compound, space group, system, method, ΔHf [eV/atom]
P2S18, "P-1, triclinic", -, r2SCAN+D4, -0.04
intermetallic MnPt7, "Fm-3m, cubic", -, r²SCAN, -0.27
TlMoO4 (thallium molybdenum oxide), "I4_1/a, tetragonal", spin polarisation off, r²SCAN, -1.66
manganese selenate (MnSeO4), "I-4, tetragonal", -, r2SCAN+U, -1.23
CsCdAs (cesium cadmium arsenide), "P4/nmm, tetragonal", -, GGA-PBE, -0.42
LiLu2SbO6, P1, -, HSE, -2.69
SrCaSi (strontium calcium silicide), "Pnma, orthorhombic", -, r²SCAN, -0.55
Li2CoF6 (lithium cobalt fluoride), "P4_2/mnm, tetragonal", -, r2SCAN+U, -2.45
Cr4OS5, "C2, monoclinic", -, r²SCAN, -1.15
Lu2SbSe3I3, "Cm, monoclinic", -, rev-vdW-DF2, -1.16
LiAgMg2F6 (lithium silver magnesium fluoride), "Immm, orthorhombic", -, r²SCAN, -3.13
NaCaVF5 (sodium calcium vanadium fluoride), "Cc, monoclinic", -, r2SCAN+U, -3.42
tetragonal perovskite PbVO3, -, -, GGA-PBE, -1.88
lanthanum dioxycarbonate (La2O2(CO3)), "Cmcm, orthorhombic", -, GGA-PBE, -2.81
NaAg2TaTe4 (sodium silver tantalum telluride), "P-42m, tetragonal", -, r2SCAN+rVV10, -0.35
intermetallic LaCeRu4, "F-43m, cubic", -, r²SCAN, -0.19